First-principles data

Formula  Space group  Theory  Volume [Å³/atom]
Co3Ag3Cu  Cm  MACE-MPA-0 (machine-learned potential)  14.3
MgHg2Se3  P-3m1  PBEsol  22.3
Cs2KHS2O8  C2/m  PBEsol  16.9
La3GeN  Pm-3m  rMS-RPBEl  25.3